When an Ag interstitial in 4H-CSi is calculated with hybrid DFT (HSE06), the nearest-neighbor Ag-C distance (charge state +2) is 1.93 Å and the nearest-neighbor Ag-C distance (charge state +1) is 1.95 Å.